1. clean W(110), N atom (in H3N2; bonded to H and N, and to 2 W of the surface) of the adsorbed product of the step N2H4 → NHNH2* + H* (N2H4 dissociates at a bond to H), adsorbed at an areal density of 0.88/nm²: r2SCAN ΔSCF on r2SCAN+rVV10 geometries (remark: not checked against measurements; the product may have lower forms) vacuum-referenced N 1s binding-energy shift (work function of the adsorbate-free surface added) vs. gas-phase N2H4 (N bonded to 2 H and N) -1.53 eV, initial-state component of the N 1s binding-energy shift with respect to N bonded to 2 H and another N in the free N2H4 molecule (vacuum-referenced by adding the adsorbate-free surface's work function) 2.49 eV, screening contribution to the N 1s binding energy shift with respect to N bound to 2 H and N in gaseous N2H4 (adsorbate-free surface work function added) -4.02 eV
2. InGaZnO4 (amorphous, quench rate = 3 K/ps), O atom (bonded to 2 In and 1 Ga; 2.90 Å from the defect) at an O vacancy holding two H (charge +2; as one H on metal and a hydroxyl; the missing O was bonded to 2 In and 2 Zn; nearest metals In at 2.1 Å, In at 2.1 Å, Zn at 2.2 Å, Zn at 2.5 Å and Ga at 3.4 Å): r²SCAN (remark: such values missed their lab check; a learned potential made the glass) ¹⁷O quadrupolar coupling constant C_Q 5.11 MHz, quadrupolar asymmetry 0.10
3. reactant complex of the gas-phase abstraction CuCl + GeH3 → Cu + GeH3Cl, spin doublet: ωB97X-D3(BJ) Cu–Cl distance (bond broken in the reaction) 2.09 Å, Mayer bond order of the reaction's scissile Cu–Cl bond 1.00, Ge-Cl bond distance (bond that forms during the reaction) 4.25 Å, Mayer bond order of the new Ge–Cl bond made by the reaction 0.06
4. a-SiOₓ (x = 1.5, Si44O66 model), reaction Si-Si + H2 → Si-H + H-Si of one molecule with one Si-Si bond, averaged over 2 representative bonds: PBE0-D3(BJ) on r2SCAN+rVV10 geometries (remark: the same calculation in r2SCAN+rVV10 missed its lab check on reaction energies; the glass is a bond-switching model) energy of the product minus that of the free molecule plus the empty glass 0.49 eV
5. wurtzite AlN (P63mc), substitutional Ta impurity at the Al site, total spin moment of 1 μB in the +1 charge state and 2 μB in the 0 charge state: HSE06 (remark: such values missed their lab check) PL FWHM (0 K, electron capture, initial charge +1) 0.47 eV, emission bandwidth at 0 K for hole capture by a center of charge 0 0.48 eV
6. the reaction SiH3CH3* → SiH2CH3* + H* on Si-terminated IrSi(011) (axes b < a < c) precovered with 5.1 F per nm², 1.57 nm² cell: RPBE//rev-vdW-DF2 (remark: the clean surface's value is doubtful) change in transition-state energy from the clean surface, with both energies relative to the gas -0.01 eV
7. a-In–Ga–Zn–O with cation ratio In:Ga:Zn = 1:4:1, Ga atom (bonded to 4 O; 3.83 Å from the defect) at interstitial H (charge +1; as a hydroxyl; nearest metals Zn at 2.5 Å, Ga at 2.5 Å, Ga at 2.6 Å, Zn at 2.6 Å and Ga at 2.7 Å): LAK on r2SCAN geometries (remark: such values missed their lab check; a learned potential made the glass) ⁷¹Ga C_Q 19.4 MHz
8. CuAl2 (I4/mcm), Sb randomly substituted for Al, mean over directions with stationary atoms, defect-to-lattice-site ratio 2.9:100, or 4% of the aluminum positions: LDA + Kubo-Greenwood on PBEsol geometries residual resistivity ρ0 5.4 μΩ-cm, ratio of residual resistivity ρ0 to defect content 1.9 μΩ cm per % of sites
9. SiH3(NMe2) adsorbed on hydroxylated monoclinic ZrO2(001), with 7.5 bridging OH per nm², coverage 0.93 per nm², reacted: SiC2H10N (with H from the surface, on O and Zr): RPBE-D3//r2SCAN+rVV10 (remark: not checked against measurements; other products may be lower) reactive adsorption energy relative to the gas-phase molecule (negative = exothermic) -1.06 eV
10. Ge atom occupying an Ir site in amorphous Ir45Ta55, arithmetic mean over sites: RPBE on r2SCAN geometries (remark: not checked against measurements; a learned potential made the glass; only 2 sites gave a value; sites were chosen for an easy hop of the host's atom) binding energy to a neighboring Ir vacancy (positive = attractive) 0.13 eV, Em (hop into adjacent Ir vacancy) 0.55 eV
11. CH3CCH3(ads) on NiAl(100) with Al termination: rev-vdW-DF2 shortest C–Al bond length between adsorbate and surface 2.06 Å, d(C–H) in the adsorbate 1.11 Å, C-C bond length of the adsorbed species 1.53 Å
12. cubic Y2O3 (Ia-3), substitutional Ge impurity at the Y site next to an Y-site vacancy, charge -1, spin 1/2, on the Y site with 6 O at a mean 2.28 Å and the Y site with 6 O at a mean 2.28 Å, about C1 symmetry, nucleus: O with 1 Ge at 1.81 Å and 3 Y at 2.49 to 2.67 Å, 2.68 Å from the atom with the most spin: r2SCAN on HSE06 geometries (remark: this charge is never the stable one) ¹⁷O nuclear quadrupole coupling e²Qq/h -6.17 MHz, spin density integrated over the atom's Voronoi cell 0.076 electrons